Calculated properties

When ferruccite (sodium tetrafluoroborate) is calculated with DFT-PBE, the min. optical phonon freq. at Γ (imag. as negative) is 43.11 1/cm, the average high-frequency dielectric constant is 1.748 and the n_avg (long-wavelength limit, mean over directions) is 1.322. As measured, NaBF4 (Cmcm) has a refractive index of 1.3012 (orthorhombic, at 589 nm, middle principal value).
We ran vdW-DF-cx on graphite (carbon) (space group #194) (applied [1-100]–[11-20] shear of +3.38%) and found that its min. optical phonon freq. at Γ (imag. as negative) is 55.43 1/cm.
When tetragonal Co1 Si2 Zr1 (space group #123) is calculated with DFT-PBE, the min. optical phonon freq. at Γ (imag. as negative) is -80.05 1/cm.
When wurtzite GaN (space group P63mc) is calculated with GFN1-xTB (tight binding), the min. optical phonon freq. at Γ (imag. as negative) is 97.14 1/cm.
When trigonal Te (space group P3121) (+2.4% biaxial strain in the (0001) plane) is calculated with DFT (LDA), the min. optical phonon freq. at Γ (imag. as negative) is 84.57 1/cm.
When rhombohedral Ge1 O6 Sn1 Zn2 (space group #146) is calculated with rigid-ion Morse (force field), the min. optical phonon freq. at Γ (imag. as negative) is 133.5 1/cm.
When hexagonal close-packed lithium (applied [11-20]–[1-100] shear of +3.6%) is calculated with DFT-PBE, the min. optical phonon freq. at Γ (imag. as negative) is 117.2 1/cm.
We ran PET-OMat-S (machine-learned potential) on cubic In2 Mn1 O4 (space group #227) and found that its min. optical phonon freq. at Γ (imag. as negative) is 79.52 1/cm.